{"compound": "interstitial hydrogen in low-density amorphous InGaZnO4 (4.75 g/cm³)", "system": "168-atom sample no. 2, Fermi level at the conduction band minimum, against ½H2", "method": "hybrid DFT (HSE06)", "remark": "a learned potential made the glass; not checked against measurements", "formation energy E^f[X^q] of the lowest-energy site, q = +1 [eV]": -1.04, "formation energy at the energetically preferred site for net charge -1, taking only the hydride form for the -1 state [eV]": 0.29}
{"compound": "interstitial H in amorphous Ga-Zn oxide (Ga:Zn = 1:1)", "system": "162-atom sample no. 8, Fermi level at the conduction band minimum, against ½H2", "method": "hybrid DFT (HSE06)", "remark": "a learned potential made the glass; not checked against measurements", "formation energy E^f[X^q] of the lowest-energy site, q = +1 [eV]": -0.48, "formation energy at the energetically preferred site for net charge -1, taking only the hydride form for the -1 state [eV]": 0.43, "energy of formation at the most favourable site as a hydroxyl group with two neighbouring trapped electrons (charge -1) [eV]": 0.60}
{"compound": "oxygen vacancy in amorphous indium–gallium–zinc oxide (In:Ga:Zn atomic ratio 2:1:3)", "system": "162-atom sample no. 1, Fermi level at the conduction band minimum, against ½O2", "method": "HISS", "remark": "a learned potential made the glass; not checked against measurements", "formation energy E^f[X^q] of the lowest-energy site, q = +2 [eV]": 1.89, "formation energy E^f[X^q] of the lowest-energy site, q = 0 [eV]": 2.74}
{"compound": "an O vacancy in amorphous In-Ga oxide (In:Ga = 1:1)", "system": "180-atom sample no. 4, Fermi level at the conduction band minimum, against ½O2", "method": "DD-PBE0", "remark": "a learned potential made the glass; not checked against measurements; corrected for the glass's own relaxation", "formation energy E^f[X^q] of the lowest-energy site, q = +2 [eV]": 2.96}
{"compound": "oxygen vacancy in amorphous indium–gallium–zinc oxide (In:Ga:Zn atomic ratio 1:3:6)", "system": "mean over samples, Fermi level at the conduction band minimum, against ½O2", "method": "hybrid DFT (HSE06)", "remark": "a learned potential made the glass; not checked against measurements", "formation energy E^f[X^q] of the lowest-energy site, q = +2 [eV]": 2.63, "formation energy E^f[X^q] of the lowest-energy site, q = 0 [eV]": 2.53}
{"compound": "interstitial hydrogen in amorphous indium zinc oxide (In:Zn = 2:1)", "system": "168-atom sample no. 3, Fermi level at the conduction band minimum, against ½H2", "method": "DFT (r2SCAN)", "remark": "a learned potential made the glass; not checked against measurements", "formation energy E^f[X^q] of the lowest-energy site, q = +1 [eV]": -1.97, "formation energy at the energetically preferred site for net charge -1, taking only the hydride form for the -1 state [eV]": 0.96, "energy of formation at the most favourable site as a hydroxyl group with two neighbouring trapped electrons (charge -1) [eV]": -0.01}
{"compound": "oxygen vacancy in amorphous indium–gallium–zinc oxide (In:Ga:Zn atomic ratio 1:3:2)", "system": "mean over samples, Fermi level at the conduction band minimum, against ½O2", "method": "DD-PBE0", "remark": "a learned potential made the glass; not checked against measurements", "formation energy E^f[X^q] of the lowest-energy site, q = +2 [eV]": 3.77, "formation energy E^f[X^q] of the lowest-energy site, q = 0 [eV]": 2.64}
{"compound": "oxygen vacancy in amorphous Ga–Zn–O (Ga:Zn = 1:5)", "system": "150-atom sample no. 6, Fermi level at the conduction band minimum, against ½O2", "method": "HSE06 (relaxed in HSE06)", "remark": "a learned potential made the glass; not checked against measurements; corrected for the glass's own relaxation", "formation energy E^f[X^q] of the lowest-energy site, q = +2 [eV]": 2.62}
{"compound": "oxygen vacancy in amorphous Ga–Zn–O (Ga:Zn = 1:2)", "system": "156-atom sample no. 5, Fermi level at the conduction band minimum, against ½O2", "method": "DFT (r2SCAN)", "remark": "a learned potential made the glass; not checked against measurements", "formation energy E^f[X^q] of the lowest-energy site, q = +2 [eV]": 2.96, "formation energy E^f[X^q] of the lowest-energy site, q = 0 [eV]": 2.98}
{"compound": "an O vacancy in amorphous In-Ga-Zn oxide (In:Ga:Zn = 1:4:1)", "system": "174-atom sample no. 8, Fermi level at the conduction band minimum, against ½O2", "method": "HSE06 (relaxed in HSE06)", "remark": "a learned potential made the glass; not checked against measurements", "formation energy E^f[X^q] of the lowest-energy site, q = +2 [eV]": 2.93, "formation energy E^f[X^q] of the lowest-energy site, q = 0 [eV]": 2.67}
{"compound": "oxygen vacancy in amorphous indium–gallium–zinc oxide (In:Ga:Zn atomic ratio 4:1:1)", "system": "mean over samples, Fermi level at the conduction band minimum, against ½O2", "method": "DD-PBE0", "remark": "a learned potential made the glass; not checked against measurements", "formation energy E^f[X^q] of the lowest-energy site, q = +2 [eV]": 2.16, "formation energy E^f[X^q] of the lowest-energy site, q = 0 [eV]": 2.46}
{"compound": "interstitial H in amorphous In-Zn oxide (In:Zn = 1:2)", "system": "156-atom sample no. 1, Fermi level at the conduction band minimum, against ½H2", "method": "DD-PBE0", "remark": "a learned potential made the glass; not checked against measurements; includes a lasting rearrangement of the glass", "energy of formation at the most favourable site as a hydroxyl group with two neighbouring trapped electrons (charge -1) [eV]": 0.33}
{"compound": "a-In2O3:H_i", "system": "180-atom sample no. 7, Fermi level at the conduction band minimum, against ½H2", "method": "hybrid DFT (HSE06)", "remark": "a learned potential made the glass; not checked against measurements; corrected for the glass's own relaxation", "formation energy E^f[X^q] of the lowest-energy site, q = +1 [eV]": -1.32}
{"compound": "interstitial H in a non-crystalline In-Ga-Zn mixed oxide (In:Ga:Zn = 1:2:1 by moles of metal)", "system": "171-atom sample no. 7, Fermi level at the conduction band minimum, against ½H2", "method": "hybrid DFT (HSE06)", "remark": "a learned potential made the glass; not checked against measurements", "formation energy E^f[X^q] of the lowest-energy site, q = +1 [eV]": -0.70, "formation energy at the energetically preferred site for net charge -1, taking only the hydride form for the -1 state [eV]": 0.37}
{"compound": "interstitial H in amorphous In-Ga-Zn oxide (In:Ga:Zn = 10:1:1)", "system": "177-atom sample no. 6, Fermi level at the conduction band minimum, against ½H2", "method": "HSE06 (relaxed in HSE06)", "remark": "a learned potential made the glass; not checked against measurements; includes a lasting rearrangement of the glass", "energy of formation at the most favourable site as a hydroxyl group with two neighbouring trapped electrons (charge -1) [eV]": 1.21}
{"compound": "interstitial H in a non-crystalline In-Ga-Zn mixed oxide (In:Ga:Zn = 5:1:6 by moles of metal)", "system": "162-atom sample no. 5, Fermi level at the conduction band minimum, against ½H2", "method": "HISS", "remark": "a learned potential made the glass; not checked against measurements", "formation energy E^f[X^q] of the lowest-energy site, q = +1 [eV]": -0.82, "formation energy at the energetically preferred site for net charge -1, taking only the hydride form for the -1 state [eV]": 0.17, "energy of formation at the most favourable site as a hydroxyl group with two neighbouring trapped electrons (charge -1) [eV]": -0.23}